Computed values

| formula | case | method | remark | result |
|---|---|---|---|---|
| Mo atom inserted into amorphous As₂Se₃ | mean over cells' lowest sites | r²SCAN | not checked against measurements; a learned potential made the glass; the guest binds to a flaw of the glass in some cells; inside a band | (5+/4+) CTL above the VBM -0.52 eV; (4+/2+) CTL above the VBM -0.34 eV |
| N replacing O near the interface between an Al₂O₃ overlayer and Al₀.₂₅Ga₀.₇₅N(0001) | 2.9 Å into the amorphous Al2O3 from interface 2, the N face, (000-1), of Al0.25Ga0.75N against Al2O3, at a site bonded to 3 Al | HISS | one site in one model; the same calculation in HSE06 missed its lab check | 0/-1 CTL relative to the Al₀.₂₅Ga₀.₇₅N VBM 2.40 eV |